compound, case, theory, remark, binding energy (positive if bound) relative to interstitial H 4.9 Å into the amorphous InGa3Zn2O8 (Fermi level at mid-gap of amorphous InGa3Zn2O8) [eV]
W on Ga's site with added H near the interface of amorphous HfO2 on amorphous InGa3Zn2O8, 1.5 Å into the amorphous InGa3Zn2O8 from interface 1, HSE06, "one site in one model; includes a wider rearrangement of the stack; binding against interstitial H probably comes from the glass's unlike sites, not an attraction; not checked against measurements", 0.45